| crystal | space group | system | functional | remark | result |
|---|---|---|---|---|---|
| Al5W | P6_322 | W_Al–Al_i defect pair, lowest such form found | PBEsol + dilute-defect thermodynamics | not checked against measurements | apparent defect formation energy at 300 °C, stoichiometric composition 5.80 eV; apparent activation energy of defect formation at 300 °C for a 0.2 at.% Al excess 7.03 eV; apparent activation energy of defect formation at 300 °C for a 0.2 at.% W excess 4.51 eV |
| Al3Lu | Pm-3m | native lutetium interstitial (Lu_i), in an open site, not as a dumbbell, lowest such form found | r2SCAN + dilute-defect thermodynamics | not checked against measurements | apparent defect formation energy at 300 °C, stoichiometric composition 3.81 eV; apparent activation energy of defect formation at 300 °C for a 0.2 at.% Al excess 5.12 eV; apparent activation energy of defect formation at 300 °C for a 0.2 at.% Lu excess 2.13 eV |
| Al3Ti | I4/mmm | missing aluminum atom (V_Al), site of multiplicity 2 and symmetry 4/mmm, D022 structure | PBEsol + dilute-defect thermodynamics | the same calculation in r2SCAN missed its lab check on diffusion in compounds | apparent defect formation energy at 300 °C, stoichiometric composition 2.37 eV; apparent activation energy of defect formation at 300 °C for a 0.2 at.% Al excess 2.69 eV; apparent activation energy of defect formation at 300 °C for a 0.2 at.% Ti excess 2.05 eV |
| LaSi2 | I4_1/amd | native lanthanum interstitial (La_i), in an open site, not as a dumbbell, lowest such form found | PBEsol + dilute-defect thermodynamics | not checked against measurements | apparent defect formation energy at 300 °C, stoichiometric composition 7.52 eV; apparent activation energy of defect formation at 300 °C for a 0.2 at.% La excess 5.46 eV; apparent activation energy of defect formation at 300 °C for a 0.2 at.% Si excess 8.29 eV |
| HfSi | Pnma | Hf_Si–Si_i defect pair, lowest such form found | r2SCAN + dilute-defect thermodynamics | not checked against measurements | apparent defect formation energy at 300 °C, stoichiometric composition 8.04 eV; apparent activation energy of defect formation at 300 °C for a 0.2 at.% Hf excess 5.78 eV; apparent activation energy of defect formation at 300 °C for a 0.2 at.% Si excess 9.76 eV |
| Al8Mo3 | C2/m | missing aluminum atom (V_Al), site of multiplicity 4 and symmetry m, lowest such form found, cell with β = 101° | RPBE + dilute-defect thermodynamics | the same calculation in r2SCAN missed its lab check on diffusion in compounds | apparent defect formation energy at 300 °C, stoichiometric composition 1.92 eV; apparent activation energy of defect formation at 300 °C for a 0.2 at.% Al excess 2.43 eV; apparent activation energy of defect formation at 300 °C for a 0.2 at.% Mo excess 1.48 eV |
| Ru2Al3 | I4/mmm | interstitial Ru, in an open site, not as a dumbbell, lowest such form found | PBEsol + dilute-defect thermodynamics | not checked against measurements; uses lower magnetic states in which it wasn't relaxed | apparent defect formation energy at 300 °C, stoichiometric composition 6.12 eV; apparent activation energy of defect formation at 300 °C for a 0.2 at.% Al excess 7.22 eV; apparent activation energy of defect formation at 300 °C for a 0.2 at.% Ru excess 5.01 eV |
| Cu2Al3 | P-3m1 | Al vacancy, site of multiplicity 1 and symmetry -3m. | r2SCAN + dilute-defect thermodynamics | this method missed its lab check on diffusion in compounds | apparent defect formation energy at 300 °C, stoichiometric composition 0.48 eV; apparent activation energy of defect formation at 300 °C for a 0.2 at.% Al excess 0.58 eV; apparent activation energy of defect formation at 300 °C for a 0.2 at.% Cu excess 0.42 eV |
| AuAl | P2_1/m | Al_Au–Au_i defect pair, lowest such form found, cell with β = 92° | RPBE + dilute-defect thermodynamics | not checked against measurements | apparent defect formation energy at 300 °C, stoichiometric composition 1.73 eV; apparent activation energy of defect formation at 300 °C for a 0.2 at.% Al excess 1.39 eV; apparent activation energy of defect formation at 300 °C for a 0.2 at.% Au excess 2.29 eV |
| Mo5Si3 | I4/mcm | interstitial Si, Si-Si dumbbell on Si's site, oriented about ⟨001⟩ | RPBE + dilute-defect thermodynamics | not checked against measurements | apparent defect formation energy at 300 °C, stoichiometric composition 4.69 eV; apparent activation energy of defect formation at 300 °C for a 0.2 at.% Mo excess 5.32 eV; apparent activation energy of defect formation at 300 °C for a 0.2 at.% Si excess 3.70 eV |
| TiSi2 | Fddd | missing titanium atom (V_Ti), with a the shortest axis and c the longest | PBEsol + dilute-defect thermodynamics | the same calculation in r2SCAN missed its lab check on diffusion in compounds | apparent defect formation energy at 300 °C, stoichiometric composition 2.54 eV; apparent activation energy of defect formation at 300 °C for a 0.2 at.% Si excess 0.65 eV; apparent activation energy of defect formation at 300 °C for a 0.2 at.% Ti excess 4.22 eV |
| Al3Ni | Pnma | native nickel interstitial (Ni_i), in an open site, not as a dumbbell, lowest such form found | RPBE + dilute-defect thermodynamics | not checked against measurements | apparent defect formation energy at 300 °C, stoichiometric composition 1.09 eV; apparent activation energy of defect formation at 300 °C for a 0.2 at.% Al excess 2.07 eV; apparent activation energy of defect formation at 300 °C for a 0.2 at.% Ni excess 0.36 eV |
| Os2Al3 | I4/mmm | Os vacancy | PBEsol + dilute-defect thermodynamics | the same calculation in r2SCAN missed its lab check on diffusion in compounds; uses lower magnetic states in which it wasn't relaxed | apparent defect formation energy at 300 °C, stoichiometric composition 1.85 eV; apparent activation energy of defect formation at 300 °C for a 0.2 at.% Al excess 1.03 eV; apparent activation energy of defect formation at 300 °C for a 0.2 at.% Os excess 2.66 eV |
| RuAl | Pm-3m | ruthenium-on-aluminum antisite (Ru_Al) | RPBE + dilute-defect thermodynamics | not checked against measurements; uses lower magnetic states in which it wasn't relaxed | apparent defect formation energy at 300 °C, stoichiometric composition 1.06 eV; apparent activation energy of defect formation at 300 °C for a 0.2 at.% Al excess 2.11 eV; apparent activation energy of defect formation at 300 °C for a 0.2 at.% Ru excess 0.00 eV |
| Al3Ta | I4/mmm | missing aluminum atom (V_Al), site of multiplicity 4 and symmetry -4m2, D022 structure | RPBE + dilute-defect thermodynamics | the same calculation in r2SCAN missed its lab check on diffusion in compounds | apparent defect formation energy at 300 °C, stoichiometric composition 1.81 eV; apparent activation energy of defect formation at 300 °C for a 0.2 at.% Al excess 2.20 eV; apparent activation energy of defect formation at 300 °C for a 0.2 at.% Ta excess 1.52 eV |
| Cu3Al | Pmmn | missing copper atom (V_Cu), site of multiplicity 2 and symmetry mm2, with the a axis shorter than b | RPBE + dilute-defect thermodynamics | the same calculation in r2SCAN missed its lab check on diffusion in compounds | apparent defect formation energy at 300 °C, stoichiometric composition 0.88 eV; apparent activation energy of defect formation at 300 °C for a 0.2 at.% Al excess 0.81 eV; apparent activation energy of defect formation at 300 °C for a 0.2 at.% Cu excess 0.94 eV |
| TiSi | Pnma | Ti vacancy | r2SCAN + dilute-defect thermodynamics | this method missed its lab check on diffusion in compounds; uses lower magnetic states in which it wasn't relaxed | apparent defect formation energy at 300 °C, stoichiometric composition 2.31 eV; apparent activation energy of defect formation at 300 °C for a 0.2 at.% Si excess 0.47 eV; apparent activation energy of defect formation at 300 °C for a 0.2 at.% Ti excess 4.00 eV |
| Ni2Si | Pnma | Si_Ni–Ni_i defect pair, lowest such form found | r2SCAN + dilute-defect thermodynamics | not checked against measurements | apparent defect formation energy at 300 °C, stoichiometric composition 4.27 eV; apparent activation energy of defect formation at 300 °C for a 0.2 at.% Ni excess 4.85 eV; apparent activation energy of defect formation at 300 °C for a 0.2 at.% Si excess 2.54 eV |
| PtAl | P2_13 | aluminum-on-platinum antisite (Al_Pt) | RPBE + dilute-defect thermodynamics | not checked against measurements | apparent defect formation energy at 300 °C, stoichiometric composition 2.16 eV; apparent activation energy of defect formation at 300 °C for a 0.2 at.% Al excess 0.00 eV; apparent activation energy of defect formation at 300 °C for a 0.2 at.% Pt excess 3.56 eV |
| RhSi | Pnma | native silicon interstitial (Si_i), in an open site, not as a dumbbell, lowest such form found | RPBE + dilute-defect thermodynamics | not checked against measurements | apparent defect formation energy at 300 °C, stoichiometric composition 2.78 eV; apparent activation energy of defect formation at 300 °C for a 0.2 at.% Rh excess 4.28 eV; apparent activation energy of defect formation at 300 °C for a 0.2 at.% Si excess 1.44 eV |
| NiAl | Pm-3m | native aluminum interstitial (Al_i), Al-Al dumbbell on Al's site, oriented about ⟨01-1⟩ | RPBE + dilute-defect thermodynamics | not checked against measurements | apparent defect formation energy at 300 °C, stoichiometric composition 5.22 eV; apparent activation energy of defect formation at 300 °C for a 0.2 at.% Al excess 4.61 eV; apparent activation energy of defect formation at 300 °C for a 0.2 at.% Ni excess 5.53 eV |
| Al3Sc | Pm-3m | Sc on Al's site | r2SCAN + dilute-defect thermodynamics | not checked against measurements | apparent defect formation energy at 300 °C, stoichiometric composition 1.77 eV; apparent activation energy of defect formation at 300 °C for a 0.2 at.% Al excess 3.47 eV; apparent activation energy of defect formation at 300 °C for a 0.2 at.% Sc excess 0.00 eV |
| Pt2Si | I4/mmm | missing silicon atom (V_Si) | PBEsol + dilute-defect thermodynamics | the same calculation in r2SCAN missed its lab check on diffusion in compounds | apparent defect formation energy at 300 °C, stoichiometric composition 1.29 eV; apparent activation energy of defect formation at 300 °C for a 0.2 at.% Pt excess 0.00 eV; apparent activation energy of defect formation at 300 °C for a 0.2 at.% Si excess 3.13 eV |
| HfSi2 | Cmcm | interstitial Hf, in an open site, not as a dumbbell, lowest such form found | PBEsol + dilute-defect thermodynamics | not checked against measurements | apparent defect formation energy at 300 °C, stoichiometric composition 6.23 eV; apparent activation energy of defect formation at 300 °C for a 0.2 at.% Hf excess 4.58 eV; apparent activation energy of defect formation at 300 °C for a 0.2 at.% Si excess 7.06 eV |
| ZrAl | Cmcm | missing zirconium atom (V_Zr) | RPBE + dilute-defect thermodynamics | the same calculation in r2SCAN missed its lab check on diffusion in compounds | apparent defect formation energy at 300 °C, stoichiometric composition 2.76 eV; apparent activation energy of defect formation at 300 °C for a 0.2 at.% Al excess 2.16 eV; apparent activation energy of defect formation at 300 °C for a 0.2 at.% Zr excess 3.37 eV |
| Al2Ca | Fd-3m | aluminum-on-calcium antisite (Al_Ca) | RPBE + dilute-defect thermodynamics | not checked against measurements | apparent defect formation energy at 300 °C, stoichiometric composition 1.19 eV; apparent activation energy of defect formation at 300 °C for a 0.2 at.% Al excess 0.00 eV; apparent activation energy of defect formation at 300 °C for a 0.2 at.% Ca excess 2.88 eV |
| Ni5Al3 | Cmmm | native nickel interstitial (Ni_i), Ni-Ni dumbbell on Ni's site, oriented about ⟨001⟩, with the a axis shorter than b | RPBE + dilute-defect thermodynamics | not checked against measurements | apparent defect formation energy at 300 °C, stoichiometric composition 3.46 eV; apparent activation energy of defect formation at 300 °C for a 0.2 at.% Al excess 3.61 eV; apparent activation energy of defect formation at 300 °C for a 0.2 at.% Ni excess 3.30 eV |
| Rh2Si | Pnma | native rhodium interstitial (Rh_i), Rh-Rh dumbbell on Rh's site, oriented about ⟨010⟩ | r2SCAN + dilute-defect thermodynamics | not checked against measurements | apparent defect formation energy at 300 °C, stoichiometric composition 4.18 eV; apparent activation energy of defect formation at 300 °C for a 0.2 at.% Rh excess 3.71 eV; apparent activation energy of defect formation at 300 °C for a 0.2 at.% Si excess 5.09 eV |
| W5Si3 | I4/mcm | silicon-on-tungsten antisite (Si_W), site of multiplicity 16 and symmetry m.. | r2SCAN + dilute-defect thermodynamics | not checked against measurements | apparent defect formation energy at 300 °C, stoichiometric composition 2.40 eV; apparent activation energy of defect formation at 300 °C for a 0.2 at.% Si excess 1.07 eV; apparent activation energy of defect formation at 300 °C for a 0.2 at.% W excess 2.90 eV |